Simulation summary

## CuS2 (space group Pnnm, #58)
r²SCAN+rVV10 results
total magnetic moment per atom: 0.00 μB per atom

## GaN
r²SCAN with independent particles and HSE06's gap, at long wavelengths results
independent-particle birefringence Δn in the long-wavelength limit: 0.024
index of refraction n(λ → ∞) at the independent-particle level: 2.22
measured: refractive index 2.35 (wurtzite, at 1000 nm)

## PbBe2GeAs4 (space group I-4, #82)
derived from AMSET without the carriers' screening of phonons (r²SCAN's bands fitted to HSE06's, with spin-orbit coupling), and from the phonons' Boltzmann equation (r²SCAN) results
dimensionless figure of merit at 900 K, optimised over electron concentration, with the phonon thermal conductivity scaled from 300 K: 0.338

## BiBaSe2F (space group P4/nmm, #129)
optB86b-vdW results
volume: 27.0 A^3/atom

## PdCo7 (space group Fm-3m, #225)
r2SCAN meta-GGA results
compression modulus: 202 GPa

## Al2Ga2Mn3 (space group C2/m, #12)
r2SCAN meta-GGA results
compression modulus: 99 GPa

## Zn6K2O7 (space group P4_2/mnm, #136)
HSE06 hybrid DFT results
theoretical bandgap energy: 2.56 eV

## Lu2CI2 (space group R-3m, #166), element: C, hole: whole
r²SCAN, with a whole hole results
first inflection point of the C K-edge with a full core hole: 284.6 eV
C K-edge first-peak energy with a full core hole: 285.1 eV
C K-edge XANES first-peak cross section (full core hole): 2.796 Mb
C K-edge XAS energy at maximum intensity, E_max (FCH): 287.9 eV

## Ni3Fe5 (space group P4/mmm, #123)
r²SCAN, from the optical spectrum results
intraband plasma frequency: 6.73 eV

## Be2IrTi (space group Fm-3m, #225), (110)-oriented surface
r2SCAN meta-GGA results
vacuum work function: 4.81 eV

## Y2Sc2Hg2O (space group I4/mmm)
r2SCAN meta-GGA results
E_form: -1.33 eV atom⁻¹

## Rh4Sn3As (space group Pm)
Ziman's formula (on r²SCAN's electron-phonon coupling, with PBEsol's spin-orbit correction) results
d ln ρe-ph/dT at T = 300 K (r2SCAN, SOC-corrected where applicable): 0.349 % per K